DFT results

CCHCH2CCCH2CHC* → CCHCH2CCCHCHC* + H* on Rh(211); harmonic transition-state theory on RPBE//rev-vdW-DF2; log10 of the forward rate constant in s⁻¹ (200 °C) 8.4; log10 of the forward rate constant in s⁻¹ (300 °C) 9.3; log10 of the forward rate constant in s⁻¹ (400 °C) 9.9; log10 of the backward rate constant in s⁻¹ (300 °C, per site at unit coverages) 3.7